Computed values

With HSE06 on r2SCAN geometries, we obtain for a Ga atom (bonded to 4 O at 1.85 to 1.93 Å) in amorphous Ga-Zn oxide (Ga:Zn = 1:1) (defect-free, quenched sample 4) (remark: such values missed their lab check; a learned potential made the glass; the sign means little, as η is near 1) a NQCC C_Q for Ga-71 of 18.4 MHz.
Calculations on interstitial O in amorphous Ga-Zn oxide (Ga:Zn = 1:2) with hybrid DFT (HSE06) (remark: a learned potential made the glass; not checked against measurements, and a related check on crystals missed) yield a std. dev. of the charge-state transition level ε(0/-2) over sites of 0.19 eV and a σ[ε(0/-2) − EV] over sites of 0.21 eV.
With DD-r2SCAN, we obtain for the complex formed by Sc replacing Hf and Ta replacing Hf in HZO (HfZrO4) in Pc (an ordered alloy, in its lowest form at each charge) (remark: not checked against measurements) a lowest principal value of the force dipole tensor at defect charge q = 0 (positive when it dilates the crystal) of -6.2 eV, a P2 (q = 0), elastic dipole tensor eigenvalue with P1 ≤ P2 ≤ P3 (positive for expansion) of -4.4 eV and a largest principal value of the elastic dipole tensor in charge state 0 (positive for lattice expansion) of -2.9 eV.
Calculations on the complex formed by C replacing N and Y replacing Al in w-aluminum nitride (in its lowest form at each charge) with hybrid DFT (HSE06) (remark: the pair may not be bound; not checked against measurements) yield a (0/-) thermodynamic transition level above the valence band edge of 2.46 eV, a pressure derivative of the (0/-1) level position above the valence-band maximum of 5 meV/GPa and a shift per unit pressure of the (0/-1) trap depth measured from the conduction band edge, EC − ET of 39 meV/GPa.
With r2SCAN-D4//ωB97X-D3(BJ), we obtain for the W(NH2)3F3···NH3 precursor complex on the gas-phase protolysis pathway to W(NH2)4F2 + HF (singlet) (remark: not checked against measurements) an enthalpy change from the free reactants at 298 K of -26.6 kJ mol⁻¹.
Calculations on the reaction OH* → O* + H* (ligand's decomposition on a metal; following H2O → OH* + H) on clean W(110) (1.13 nm² cell) with RPBE//r2SCAN+rVV10 (remark: not checked against measurements) yield an energy of the products relative to the reactants of -1.21 eV.
With PW6B95-D3(BJ)//ωB97X-D3(BJ), we obtain for the gas-phase ligand exchange SiHCl3 + GeH4 → SiH2Cl2 + GeH3Cl (remark: not checked against measurements) a ΔH‡ (298 K, singlet path, vs. separated reactants) of 186.0 kJ mol⁻¹.
With PBE0-D3(BJ)//ωB97X-D3(BJ), we obtain for the gas-phase dissociative ionization e⁻ + CoF(iPr-amd) → CoF + iPr-amd⁺ (rearranged) + 2 e⁻ (iPr-amd: N,N'-diisopropylacetamidinato) (remark: not checked against measurements; a ground state's spin is unsure) a thermochemical threshold at 0 K of 9.63 eV.
With DFT (PBEsol), we obtain for a 3-atom Nb cluster on the bare GaAs(110) surface (unreacted with the surface) (remark: the same calculation in r2SCAN+rVV10 missed its lab check; an atom lies within the surface; the two forms lie at unlike depths, so it's no preference of shape; the heaped form may be barely stable, or a saddle; the flat form isn't level) an E(heaped or upright) − E(flat-lying) of 2.59 eV.
Calculations on a Hf atom (bonded to 4 Cl, and to O of the surface) of intact adsorbed HfCl4 on hexagonal La2O3 with a bare (0001) surface (coverage 0.83 per nm²) with PBEsol ΔSCF on r2SCAN+rVV10 geometries (remark: its lab check passed, but had no case like this; its calibration, in a metal, may not carry over; a little less sure, as it converged slowly; less sure for a transition metal in a compound) yield a Hf 4f7/2 binding energy (referenced to the vacuum level of the adsorbate-free surface, calibrated to one measured line) of 21.21 eV.
Calculations on aqueous Ge-Si scission with OH⁻ as the etching species (Ge(SiH3)(OH)2-SiH3 cluster for SiGe) (4 further explicit waters, etchant at 1 mol/L, associative path) with r2SCAN-D4/SMD//B3LYP-D4 (remark: this method missed its lab check; ωB97M-V's barriers for Ge and SiGe are far above those from measured etch rates) yield a Gibbs free energy of activation ΔG‡ at 25 °C for the greatest climb from the reactants or any previously reached minimum of 78.8 kJ mol⁻¹ and a log10 of the Eyring rate constant per bond (s⁻¹) at 25 °C and 1 M etchant of -1.0.
Calculations on Ir migration by the interstitial mechanism in RhSi in Pnma (axes b < a < c) with PBEsol on r2SCAN geometries (remark: not checked against measurements) yield an Em along [010] of 1.25 eV, an activation energy for migration in three dimensions of 2.52 eV, a formation energy of the highest transition state for Ir migration, referenced to bulk Ir of 4.31 eV, an E_int − E_min, with E_int for the true interstitial and E_min for the lowest-energy form, on a host site of 0.32 eV and a direct interstitial hopping barrier (no intermediate substitutional configuration) of 1.96 eV.
With r2SCAN+rVV10, we obtain for an N atom (bonded to 2 C and Si, and to Mo of the surface) of intact adsorbed SiH3(NMe2) on clean Mo(110) (coverage 0.89 per nm²) (remark: at best metastable, as a reacted form is lower) a length of the N–C bond of 1.47 angstrom, a length of the N–Si bond of 1.84 angstrom, a r(N_ads–Mo_surf) of 2.30 angstrom and a height z (z = 0 at the top heavy atom of the adsorbate-free surface) of 2.4 angstrom.
With optB88-vdW//rev-vdW-DF2, we obtain for the reaction 7/2 [Al(N(CH3)2)3]2(g) + ZrBr4(g) → ZrAl3(s) + 4 Al(N(CH3)2)2Br(g) + 13 CH3NCH2(g) + 13/2 H2(g) (remark: this method missed its lab check, putting depositions too far uphill) a reaction energy from total electronic energies of 25.71 eV, a Gibbs reaction energy at 200 °C, all gases at 1 bar each of 8.54 eV, a Gibbs reaction energy at 300 °C, all gases at 1 bar each of 5.49 eV and a Gibbs reaction energy at 400 °C, all gases at 1 bar each of 2.42 eV.
Calculations on Rh on Zn's site in wurtzite ZnO in P63mc (in its lowest form at each charge) with DFT (r2SCAN) (remark: not checked against measurements) yield a lowest of the three principal elastic dipole components, charge +1, Fermi level pinned to the VBM (positive = lattice dilation) of 3.4 eV, an elastic dipole P_mid (intermediate eigenvalue, positive for outward expansion of the crystal), charge +1, EF = VBM of 10.5 eV and a maximum eigenvalue of the elastic dipole tensor Pij for q = +1 and EF = E_VBM (positive = expansive) of 10.5 eV.
With DFT (r2SCAN), we obtain for a Si vacancy near the interface of Si2N2O on Si(001) (2.3 Å into the Si from interface 1, at a site bonded to 4 Si) (remark: one site in one model; one charge is only metastable; a nearby site is lower; a lower state of another sort isn't counted; includes a wider rearrangement of the stack; not converged with the cell's size; the same calculation in HSE06 missed its lab check) a trap energy ET − EV for the +2/+1 transition, referenced to the Si valence band of -0.15 eV and a trap energy ET − EV for the 0/-2 transition, referenced to the Si valence band of 1.09 eV.
Calculations on a C atom (bonded to 2 H, C and Ru) of intact adsorbed RuCpEt(CO)2 on hydroxylated monoclinic ZrO2(-111) surface (4.5 bridging OH/nm²) (coverage 0.75 per nm²) with r2SCAN ΔSCF on r2SCAN+rVV10 geometries (remark: its lab check passed, but had no case like this) yield a C 1s binding energy (referenced to the vacuum level of the adsorbate-free surface, calibrated to one measured line) of 289.30 eV.
With B3LYP-D4/C-PCM, we obtain for aqueous-phase rupture of the Sn–O linkage by H3PO4 in a tin-oxo photoresist modeled as the cluster Sn(CH3)2(OH)-OSn(OH)2CH3 (3 further explicit waters, etchant at 1 mol/L, a path on which the metal first binds the new group) (remark: this method missed its lab check; rough, as its top isn't a saddle; the metal has fewer neighbors than in many solids, so may react far more easily than its film; the metal may hold too few waters; ωB97M-V's barriers on metals are below measured ones; forms with a further bridge, which can be much lower, were left out) a Gibbs free energy rise ΔG (25 °C, between the two barrier-defining points of ωB97M-V) of 30.1 kJ mol⁻¹.
With rev-vdW-DF2, we obtain for the reaction RuO(EtCp)* → RuO* + (EtCp)* on Ru(10-11) (remark: DFT didn't follow the whole path) a Ru-C bond length in the transition state (breaking bond) of 2.68 angstrom, an imaginary frequency of the transition state (magnitude, rigid slab) of 63 cm^-1, a q_ads(TS), net Bader charge of -0.93 e and a ZPE correction to the forward barrier of -0.08 eV.
Calculations on I-doped ZnTe (F-43m, 5.6×10²⁰ cm⁻³, 3.12% of Te sites substituted) (periodic array of neutral dopants, at the undoped r2SCAN+rVV10 lattice, no spin-orbit coupling) with HSE06 on r2SCAN geometries (remark: not checked against measurements; the sampled k-points may miss some valleys) yield an εF − εc for the undoped host with a jellium background at matched electron concentration of 0.612 eV.
With PBEsol on HSE06 geometries, we obtain for Cr on Ti's site in rutile TiO2 in P42/mnm (charge 0, spin 1, about C2 symmetry, nucleus: O with 2 Ti at 1.93 to 1.96 Å and 1 Cr at 1.94 Å, 1.94 Å from the atom with the most spin, mean of 2 alike) an isotropic hyperfine parameter a for ¹⁷O of 2.13 MHz, an A_dip(¹⁷O) (A∥ = A_iso + 2A_dip) of 1.58 MHz, an eQV_zz/h at the ¹⁷O nucleus of -2.22 MHz and a Voronoi spin population of the atom of 0.016 electrons.
With r2SCAN+rVV10, we obtain for one CO molecule in As2Se3 (amorphous) (at one cell's lowest site, centred 2.67 Å from the nearest atom of the undisturbed glass, closest contact C to Se 3.16 Å, at rest) (remark: a learned potential made the glass) a Bader charge q_mol of the molecule of -0.10 e, a molecular bond length d of 1.142 angstrom, a maximum host-atom displacement of 0.82 angstrom and a strain energy stored in the glass of 0.11 eV.
Calculations on the complex formed by S replacing O and an O self-interstitial in α-quartz silica in P3_221 (charge -1, spin 1/2, about C1 symmetry, nucleus: O with 2 Si at 1.62 Å, 2.77 Å from the atom with the most spin) with DD-PBE0 on HSE06 geometries (remark: this charge is never the stable one) yield an isotropic hyperfine parameter a for ¹⁷O of -8.92 MHz, an A_dip(¹⁷O) (A∥ = A_iso + 2A_dip) of -2.79 MHz, an eQV_zz/h at the ¹⁷O nucleus of -5.99 MHz and a Voronoi spin population of the atom of 0.020 electrons.
Calculations on the post-reaction complex of the ligand exchange InHF2 + SiH4 → InH2F + SiH3F in the gas phase (singlet) with ωB97X-D3(BJ) yield a ΔS with respect to the free reactants at 298 K and 1 bar of -131.1 J/(mol K), a length of the additional F-Si bond between the two reactants of 2.56 angstrom, a Mayer bond index of the additional F–Si bond joining the two reactants of 0.13 and a Σq_Hirshfeld (atoms of reactant 1) of -0.07 e.